When a MoSSe/MoSSe bilayer in AbA AbA stacking whose lower layer has its S side up and upper layer its S side down, sequence Se-Mo-S then S-Mo-Se from the bottom (8 GPa out-of-plane compression, bottom-to-top site notation, anions capitalized) is calculated with optB86b-vdW (remark: not checked against measurements; sensitive to the choice of valence shells), the GSFE (enthalpy) w.r.t. AbA BcB stacking is 344.19 meV per unit cell and the van der Waals gap (distance between facing atomic planes) is 3.096 Å.
When the bilayer of WSSe (S-W-Se from the bottom) over WSSe (Se-W-S from the bottom) at the stacking midway between AbA BcB and AbA CaC (1 GPa out-of-plane compression, bottom-to-top site notation, anions capitalized) is calculated with rev-vdW-DF2 (remark: not checked against measurements; sensitive to the choice of valence shells), the GSFE (enthalpy) w.r.t. AbA BcB stacking is 23.09 meV per unit cell and the van der Waals gap (distance between facing atomic planes) is 3.006 Å.